At the binary-encounter-Bethe (BEB) theory on G0W0 levels//ωB97X-D3(BJ) level, gaseous Ru(EtCp)2 (name: bis(ethylcyclopentadienyl)ruthenium) (remark: not checked against measurements) shows a ⟨σ$_{ion}$ v⟩ for Maxwellian electrons at kT_e = 2 eV of 2.7e-15 m³/s, a ⟨σ$_{ion}$ v⟩ for Maxwellian electrons at kT_e = 3 eV of 1.5e-14 m³/s, a ⟨σ$_{ion}$ v⟩ for Maxwellian electrons at kT_e = 5 eV of 7.8e-14 m³/s and a ⟨σ$_{ion}$ v⟩ for Maxwellian electrons at kT_e = 10 eV of 3.4e-13 m³/s.

According to binary-encounter-Bethe (BEB) theory on G0W0 levels//ωB97X-D3(BJ), gaseous SiCl2(NHMe2) (name: dichloro(dimethylamine)silicon) (remark: not checked against measurements) has a ⟨σ$_{ion}$ v⟩ for Maxwellian electrons at kT_e = 2 eV of 7.4e-16 m³/s, a ⟨σ$_{ion}$ v⟩ for Maxwellian electrons at kT_e = 3 eV of 5.2e-15 m³/s, a ⟨σ$_{ion}$ v⟩ for Maxwellian electrons at kT_e = 5 eV of 3e-14 m³/s and a ⟨σ$_{ion}$ v⟩ for Maxwellian electrons at kT_e = 10 eV of 1.5e-13 m³/s.

According to binary-encounter-Bethe (BEB) theory on G0W0 levels//ωB97X-D3(BJ), gaseous Ti(SiH3)(NMe2)3 (name: tris(dimethylamido)(silyl)titanium) (remark: not checked against measurements) has a ⟨σ$_{ion}$ v⟩ for Maxwellian electrons at kT_e = 2 eV of 1.5e-15 m³/s, a ⟨σ$_{ion}$ v⟩ for Maxwellian electrons at kT_e = 3 eV of 1e-14 m³/s, a ⟨σ$_{ion}$ v⟩ for Maxwellian electrons at kT_e = 5 eV of 5.7e-14 m³/s and a ⟨σ$_{ion}$ v⟩ for Maxwellian electrons at kT_e = 10 eV of 2.7e-13 m³/s.

At the binary-encounter-Bethe (BEB) theory on G0W0 levels//ωB97X-D3(BJ) level, gaseous HCHO (name: formaldehyde) (remark: not checked against measurements) shows a ⟨σ$_{ion}$ v⟩ for Maxwellian electrons at kT_e = 2 eV of 4.8e-17 m³/s, a ⟨σ$_{ion}$ v⟩ for Maxwellian electrons at kT_e = 3 eV of 4.7e-16 m³/s, a ⟨σ$_{ion}$ v⟩ for Maxwellian electrons at kT_e = 5 eV of 3.7e-15 m³/s and a ⟨σ$_{ion}$ v⟩ for Maxwellian electrons at kT_e = 10 eV of 2.3e-14 m³/s.

According to binary-encounter-Bethe (BEB) theory on G0W0 levels//ωB97X-D3(BJ), gaseous WO2(OH)2 (name: dihydroxodioxotungsten) (remark: not checked against measurements) has a ⟨σ$_{ion}$ v⟩ for Maxwellian electrons at kT_e = 2 eV of 1.2e-16 m³/s, a ⟨σ$_{ion}$ v⟩ for Maxwellian electrons at kT_e = 3 eV of 1.3e-15 m³/s, a ⟨σ$_{ion}$ v⟩ for Maxwellian electrons at kT_e = 5 eV of 1.1e-14 m³/s and a ⟨σ$_{ion}$ v⟩ for Maxwellian electrons at kT_e = 10 eV of 6.5e-14 m³/s.

According to binary-encounter-Bethe (BEB) theory on Hartree-Fock orbitals with an ωB97M-V threshold, gaseous TeCl(OtBu) (name: (tert-butoxo)chlorotellurium) (remark: not checked against measurements) has a ⟨σ$_{ion}$ v⟩ for Maxwellian electrons at kT_e = 2 eV of 6.6e-16 m³/s, a ⟨σ$_{ion}$ v⟩ for Maxwellian electrons at kT_e = 3 eV of 4.5e-15 m³/s, a ⟨σ$_{ion}$ v⟩ for Maxwellian electrons at kT_e = 5 eV of 2.7e-14 m³/s and a ⟨σ$_{ion}$ v⟩ for Maxwellian electrons at kT_e = 10 eV of 1.3e-13 m³/s.

At the binary-encounter-Bethe (BEB) theory on G0W0 levels//ωB97X-D3(BJ) level, gaseous RhF(CO)2 (name: dicarbonylfluororhodium) (remark: not checked against measurements) shows a ⟨σ$_{ion}$ v⟩ for Maxwellian electrons at kT_e = 2 eV of 2.6e-16 m³/s, a ⟨σ$_{ion}$ v⟩ for Maxwellian electrons at kT_e = 3 eV of 2.1e-15 m³/s, a ⟨σ$_{ion}$ v⟩ for Maxwellian electrons at kT_e = 5 eV of 1.4e-14 m³/s and a ⟨σ$_{ion}$ v⟩ for Maxwellian electrons at kT_e = 10 eV of 7.6e-14 m³/s.

At the binary-encounter-Bethe (BEB) theory on G0W0 levels//ωB97X-D3(BJ) level, gaseous HfMeF2 (name: difluoro(methyl)hafnium) (remark: not checked against measurements) shows a ⟨σ$_{ion}$ v⟩ for Maxwellian electrons at kT_e = 2 eV of 4.6e-16 m³/s, a ⟨σ$_{ion}$ v⟩ for Maxwellian electrons at kT_e = 3 eV of 2.7e-15 m³/s, a ⟨σ$_{ion}$ v⟩ for Maxwellian electrons at kT_e = 5 eV of 1.5e-14 m³/s and a ⟨σ$_{ion}$ v⟩ for Maxwellian electrons at kT_e = 10 eV of 7e-14 m³/s.

At the binary-encounter-Bethe (BEB) theory on G0W0 levels//ωB97X-D3(BJ) level, gaseous CClBr2I (name: dibromochloroiodomethane) (remark: not checked against measurements) shows a ⟨σ$_{ion}$ v⟩ for Maxwellian electrons at kT_e = 2 eV of 6.7e-16 m³/s, a ⟨σ$_{ion}$ v⟩ for Maxwellian electrons at kT_e = 3 eV of 5.4e-15 m³/s, a ⟨σ$_{ion}$ v⟩ for Maxwellian electrons at kT_e = 5 eV of 3.3e-14 m³/s and a ⟨σ$_{ion}$ v⟩ for Maxwellian electrons at kT_e = 10 eV of 1.5e-13 m³/s.

At the binary-encounter-Bethe (BEB) theory on G0W0 levels//ωB97X-D3(BJ) level, gaseous InCl2(PH3) (name: dichloro(phosphine)indium) (remark: not checked against measurements) shows a ⟨σ$_{ion}$ v⟩ for Maxwellian electrons at kT_e = 2 eV of 6.2e-16 m³/s, a ⟨σ$_{ion}$ v⟩ for Maxwellian electrons at kT_e = 3 eV of 4.6e-15 m³/s, a ⟨σ$_{ion}$ v⟩ for Maxwellian electrons at kT_e = 5 eV of 2.7e-14 m³/s and a ⟨σ$_{ion}$ v⟩ for Maxwellian electrons at kT_e = 10 eV of 1.3e-13 m³/s.

At the binary-encounter-Bethe (BEB) theory on G0W0 levels//ωB97X-D3(BJ) level, gaseous GeMe2(OMe)2 (name: dimethoxydimethylgermane) (remark: not checked against measurements) shows a ⟨σ$_{ion}$ v⟩ for Maxwellian electrons at kT_e = 2 eV of 3.3e-16 m³/s, a ⟨σ$_{ion}$ v⟩ for Maxwellian electrons at kT_e = 3 eV of 3.1e-15 m³/s, a ⟨σ$_{ion}$ v⟩ for Maxwellian electrons at kT_e = 5 eV of 2.2e-14 m³/s and a ⟨σ$_{ion}$ v⟩ for Maxwellian electrons at kT_e = 10 eV of 1.2e-13 m³/s.

At the binary-encounter-Bethe (BEB) theory on G0W0 levels//ωB97X-D3(BJ) level, gaseous VO(OH) (name: hydroxooxovanadium) (remark: not checked against measurements) shows a ⟨σ$_{ion}$ v⟩ for Maxwellian electrons at kT_e = 2 eV of 2.4e-16 m³/s, a ⟨σ$_{ion}$ v⟩ for Maxwellian electrons at kT_e = 3 eV of 1.8e-15 m³/s, a ⟨σ$_{ion}$ v⟩ for Maxwellian electrons at kT_e = 5 eV of 1.1e-14 m³/s and a ⟨σ$_{ion}$ v⟩ for Maxwellian electrons at kT_e = 10 eV of 5.5e-14 m³/s.